According to PBEsol, La2Rh4NiPtB2 [I4/mmm] (remark: without LO-TO splitting) has a top zone-centre optical mode of 627 cm-1.

At the PBEsol level, inverse spinel SnMg2O4 [Imma] (remark: without LO-TO splitting) shows a top zone-centre optical mode of 634 cm-1.

At the MACE-MPA-0 (machine-learned potential) level, TiPdPtGa [F-43m] (on the lattice of TiPdNiGa) (remark: without LO-TO splitting) shows a top zone-centre optical mode of 226 cm-1.

According to PBEsol, WVP2 [Imm2] (remark: without LO-TO splitting) has a top zone-centre optical mode of 432 cm-1.

According to rVV10, KSnHI2 [P21/m] (remark: without LO-TO splitting) has a top zone-centre optical mode of 1383 cm-1.

According to HSEsol+SOC, Pd2PtSc [P4/mmm] (remark: without LO-TO splitting) has a top zone-centre optical mode of 220 cm-1.

At the HSE06 level, CoSc3 [P6_3/mmc] (on the lattice of Sc3Sn) (remark: doubtful: the cells may be in different spin or electronic states, so their differences needn't come from the stated change; without LO-TO splitting) shows a top zone-centre optical mode of 275 cm-1.

According to HSE06+D3(BJ), Nb2O2IBr3 [P1] (+3% uniaxial strain along [010]) (remark: without LO-TO splitting) has a top zone-centre optical mode of 521 cm-1.

According to HSE06, cubic perovskite MoBaO3 [Pm-3m] (+3.6% biaxial strain in the (001) plane) (remark: without LO-TO splitting) has a top zone-centre optical mode of 610 cm-1.

According to PET-MAD-S 1.6 (machine-learned potential), SnPt2ZnSr [I-4m2] (remark: without LO-TO splitting) has a top zone-centre optical mode of 177 cm-1.

According to PBEsol, AuInSb2 [P4/mmm] (remark: without LO-TO splitting) has a top zone-centre optical mode of 118 cm-1.

At the r2SCAN level, AlHf2Ti [P4/mmm] (remark: without LO-TO splitting) shows a top zone-centre optical mode of 282 cm-1.

According to r2SCAN, Ga2Ni2RuCuTa2 [C222] (remark: without LO-TO splitting) has a top zone-centre optical mode of 248 cm-1.

At the SevenNet-l3i5 (machine-learned potential) level, Pt4Ru [I4/m] (remark: without LO-TO splitting) shows a top zone-centre optical mode of 164 cm-1.

At the PBEsol level, CrTa5 [C2/m] (+1% uniaxial strain along [001]) (remark: without LO-TO splitting) shows a top zone-centre optical mode of 227 cm-1.

According to PET-OMat-S (machine-learned potential), HfPdGe [F-43m] (remark: without LO-TO splitting) has a top zone-centre optical mode of 196 cm-1.